Calculated properties

| Crystal | Symmetry | Case | Method | Result |
|---|---|---|---|---|
| Pd5Sn | - | (110) film, about 9 Å thick ({111} on the underlying cubic axes), with Ni for the outermost Pd | GGA-PBEsol | mean distance to the nearest neighbour 2.538 Å; height between the outermost atoms 6.755 Å; distance from a replaced site to the nearest atom of the rest of the film 2.475 Å |
| La₃Ni₂Si₃ | #63 | (110) slab, thickness t = 7.6 Å | r2SCAN meta-GGA | mean distance to the nearest neighbour 2.483 Å; distance between the film's outermost nuclei 5.955 Å; shortest distance between two atoms 2.287 Å |
| MnRuCoSn | #216 | (110) slab, thickness t = 4.3 Å | GGA-PBEsol | mean distance to the nearest neighbour 2.461 Å; distance between the film's outermost nuclei 2.822 Å; shortest distance between two atoms 2.385 Å |
| Ta₃W₅ | #123 | (110) slab, thickness t = 11.3 Å | r2SCAN meta-GGA | mean distance to the nearest neighbour 2.711 Å; distance between the film's outermost nuclei 9.036 Å; shortest distance between two atoms 2.645 Å |
| pilsenite (Bi₄Te₃) | - | (112̄0) slab, thickness t = 4.5 Å | GGA-PBEsol | mean distance to the nearest neighbour 2.947 Å; distance between the film's outermost nuclei 2.804 Å; shortest distance between two atoms 2.916 Å |
| RuIr₅ | #65 | (100) slab, thickness t = 3.8 Å | r2SCAN meta-GGA | mean distance to the nearest neighbour 2.560 Å; distance between the film's outermost nuclei 1.862 Å; shortest distance between two atoms 2.553 Å |
| Hf₂PtGa₂ | #12 | (001) slab, thickness t = 8.6 Å | r2SCAN meta-GGA | mean distance to the nearest neighbour 2.624 Å; distance between the film's outermost nuclei 7.097 Å; shortest distance between two atoms 2.541 Å |
| La3FeAl3Si2 | P-62m | (10-10) surface, 12.2 Å film | r2SCAN meta-GGA | mean distance to the nearest neighbour 2.648 Å; distance between the film's outermost nuclei 10.92 Å; shortest distance between two atoms 2.367 Å |
| CaMg₂Cu₂ | - | (010) surface slab, ~9 Å thick, indexed on the ordered crystal's axes, outermost Mg replaced by Hg | GGA-PBEsol | mean distance to the nearest neighbour 2.659 Å; height between the outermost atoms 6.483 Å; distance from a replaced site to the nearest atom of the rest of the film 2.671 Å |
| TaNi2Ga | Fm-3m | (110) surface, 8.4 Å film | r2SCAN meta-GGA | mean distance to the nearest neighbour 2.480 Å; distance between the film's outermost nuclei 6.376 Å; shortest distance between two atoms 2.457 Å |
| Ta₂RuNiSi₂ | #160 | (112̄0) slab, thickness t = 10.2 Å | r2SCAN meta-GGA | mean distance to the nearest neighbour 2.409 Å; distance between the film's outermost nuclei 8.205 Å; shortest distance between two atoms 2.281 Å |
| Ta₆NbCo₆ | #166 | (101̄1) slab, thickness t = 12.6 Å | GGA-PBEsol | mean distance to the nearest neighbour 2.498 Å; distance between the film's outermost nuclei 11.77 Å; shortest distance between two atoms 2.342 Å |
| Cs2PbCl2Br2 | I4/mmm | (100) surface, 14.0 Å film | HSE06 hybrid DFT | mean distance to the nearest neighbour 3.079 Å; distance between the film's outermost nuclei 11.45 Å; shortest distance between two atoms 2.715 Å |
| gray As | R-3m | sheet, 1 layer | r2SCAN+D3(BJ) | mean distance to the nearest neighbour 2.473 Å; height between the outermost atoms 1.370 Å; lattice constant a 3.566 Å |
| MgY₆Ru₅ | #71 | (001) slab, thickness t = 14.4 Å | r2SCAN meta-GGA | mean distance to the nearest neighbour 2.890 Å; distance between the film's outermost nuclei 12.41 Å; shortest distance between two atoms 2.784 Å |
| HfCoSi | #139 | (100) slab, thickness t = 5.5 Å | r2SCAN meta-GGA | mean distance to the nearest neighbour 2.397 Å; distance between the film's outermost nuclei 4.025 Å; shortest distance between two atoms 2.289 Å |